First-principles data

With DFT-PBE, we obtain for SnSi2Ge3 (Pmn21) a formation energy of 0.06 eV/atom.
Calculations on Cu3Au-type ScPt$_3$(111) (thickness t = 6.9 Å) with CHGNet 0.3.0 (machine-learned potential) yield a surface energy of 0.96 J/m2.